Simulation summary

| formula | space group | method | remark | result |
|---|---|---|---|---|
| rutile magnesium fluoride | P4₂/mnm | r2SCAN with HSE06 band edges | only lower bounds | p-type pinning energy E_pin(p) − E_VBM -0.34 eV; depth of the n-type pinning level below E_C -0.10 eV |
| scheelite-type dysprosium niobate | - | r2SCAN with HSE06 band edges | - | p-type pinning energy E_pin(p) − E_VBM 1.33 eV |